{"compound": "CrTi₂Se₆", "space_group": "C2/m", "system": "(20-1) face, terminated by 3 Se over CrTi₂", "method": "r²SCAN+rVV10", "surface energy γ [J m⁻²]": 0.16}
{"compound": "HfZr₅N₅", "space_group": "C2/m", "system": "(010) face, terminated by HfZr₅N₅ over HfZr₅N₅", "method": "DFT (r2SCAN)", "surface energy γ [J m⁻²]": 1.65}
{"compound": "cubic perovskite SrNbO3", "space_group": "Pm-3m", "system": "(110) surface, ending in half a plane of O over SrNbO", "method": "DFT (r2SCAN)", "surface energy γ [J m⁻²]": 1.49}
{"compound": "8H-silicon carbide", "system": "(10-10) face, terminated by SiC (out of Si₃C₃) over Si₂C₂ (out of Si₃C₃) and Si₂C₂", "experimental value": "SiC (phase not stated): mean surface energy = 2.8 J/m² (ceramic)", "method": "DFT (r2SCAN)", "surface energy γ [J m⁻²]": 3.85}
{"compound": "CaMg₄Au", "space_group": "Pmma", "system": "(001) face, terminated by Ca over 2 Mg", "method": "DFT (r2SCAN)", "surface energy γ [J m⁻²]": 0.74}
{"compound": "half-Heusler niobium iron antimonide", "system": "(110) face, terminated by NbFeSb over NbFeSb", "method": "DFT (r2SCAN)", "surface energy γ [J m⁻²]": 2.12}
{"compound": "Sc₃As₂", "space_group": "Pnma", "system": "(001) face, terminated by half a layer of As over Sc, Sc, As, Sc, Sc, As, Sc, Sc, 2 As, Sc and Sc", "method": "DFT (r2SCAN)", "surface energy γ [J m⁻²]": 1.11}
{"compound": "PtAsP", "space_group": "P2₁3", "system": "(210) face, terminated by P over P and 2 Pt", "method": "DFT (r2SCAN)", "surface energy γ [J m⁻²]": 1.80}
{"compound": "SrSn₄Te₅", "space_group": "Immm", "system": "(103) face, terminated by SnTe over SnTe and SrTe", "method": "r²SCAN+rVV10", "surface energy γ [J m⁻²]": 0.36}
{"compound": "AgHfF₅", "space_group": "Immm", "system": "(010) face, terminated by F over AgHfF₃", "method": "DFT (r2SCAN)", "surface energy γ [J m⁻²]": 0.23}
{"compound": "Y₅Ge₆", "space_group": "Cmmm", "system": "(110) face, terminated by Ge over Y, Ge and Y", "method": "DFT (r2SCAN)", "surface energy γ [J m⁻²]": 1.01}
{"compound": "YWN₃", "space_group": "C2/c", "system": "(001) face, terminated by N over 2 N", "method": "DFT (r2SCAN)", "surface energy γ [J m⁻²]": 1.73}
{"compound": "TaVW", "space_group": "Imma", "system": "(001) surface, ending in half a plane of V over Ta", "method": "DFT (r2SCAN)", "surface energy γ [J m⁻²]": 3.27}
{"compound": "LaB₂O₄Cl", "space_group": "P-1", "system": "(001) face, terminated by Cl over La", "method": "DFT (r2SCAN)", "surface energy γ [J m⁻²]": 0.28}
{"compound": "lithium hexahydroxostannate (Li₂Sn(OH)₆)", "space_group": "P2₁/c", "system": "(011) face, terminated by half a layer of H over Li", "method": "DFT (r2SCAN)", "surface energy γ [J m⁻²]": 0.37}
{"compound": "thallium pyrovanadate (Tl₄V₂O₇)", "space_group": "P-3m1", "system": "(10-10) face, terminated by 2 Tl over O", "method": "DFT (r2SCAN)", "surface energy γ [J m⁻²]": 0.27}
{"compound": "HfZrO", "space_group": "P2₁/c", "system": "(131) face, terminated by HfZrO over HfZrO", "method": "DFT (r2SCAN)", "surface energy γ [J m⁻²]": 2.02}
{"compound": "lanthanum ferrite perovskite", "space_group": "Pnma", "system": "(001) face, terminated by 2 O over O", "method": "r²SCAN+U", "surface energy γ [J m⁻²]": 1.27}
{"compound": "Cu3Al", "space_group": "Pmmn", "system": "(001) surface, ending in CuAl over 2 Cu", "method": "DFT (r2SCAN)", "surface energy γ [J m⁻²]": 1.46}
{"compound": "plattnerite (lead dioxide)", "system": "(110) face, terminated by O over Pb₂O₂", "method": "DFT (r2SCAN)", "surface energy γ [J m⁻²]": 0.81}
{"compound": "Na2Ni(SO4)2·4H2O", "space_group": "P21/c", "system": "(001) surface, ending in O over H", "method": "r²SCAN+U", "surface energy γ [J m⁻²]": 0.38}
{"compound": "CeB₂O₄Cl", "space_group": "P-1", "system": "(010) face, terminated by Cl over Ce, O and O", "method": "r²SCAN+U", "surface energy γ [J m⁻²]": 0.66}
{"compound": "BaCu₈P₄", "space_group": "I4/m", "system": "(310) face, terminated by Cu over Cu and Cu", "method": "DFT (r2SCAN)", "surface energy γ [J m⁻²]": 0.83}
{"compound": "YRuSi", "space_group": "Pnma", "system": "(100) face, terminated by Y over Ru", "method": "DFT (r2SCAN)", "surface energy γ [J m⁻²]": 1.85}
{"compound": "TiTe₄", "space_group": "P4/mcc", "system": "(001) face, terminated by half a layer of Te over Ti", "method": "r²SCAN+rVV10", "surface energy γ [J m⁻²]": 0.53}
{"compound": "Mg₃Au", "space_group": "P6₃/mmc", "system": "(0001) face, terminated by Mg over MgAu", "method": "DFT (r2SCAN)", "surface energy γ [J m⁻²]": 0.92}
{"compound": "ErZnAl", "space_group": "P6₃/mmc", "system": "(10-10) face, terminated by ZnAl over 2 Er", "method": "DFT (r2SCAN)", "surface energy γ [J m⁻²]": 1.71}
{"compound": "Ba₃SiI₂", "space_group": "Fddd", "system": "(010) face, terminated by Ba over BaSiI₂", "method": "r²SCAN+rVV10", "surface energy γ [J m⁻²]": 0.37}
{"compound": "Nb4AlC3", "space_group": "P63/mmc", "system": "(10-10) surface, ending in Nb2AlC2 over Nb4C2", "method": "DFT (r2SCAN)", "surface energy γ [J m⁻²]": 2.84}
{"compound": "Cr₃CAs", "space_group": "Cmcm", "system": "(100) face, terminated by Cr₃CAs over Cr₃CAs", "method": "DFT (r2SCAN)", "surface energy γ [J m⁻²]": 1.80}
{"compound": "1T-titanium ditelluride", "space_group": "P-3m1", "system": "(0001) face, terminated by Te over Ti", "method": "r²SCAN+rVV10", "surface energy γ [J m⁻²]": 0.19}
{"compound": "Ca₂MgMoO₆", "space_group": "P2₁/c", "system": "(10-1) face, terminated by O over O", "method": "DFT (r2SCAN)", "surface energy γ [J m⁻²]": 1.23}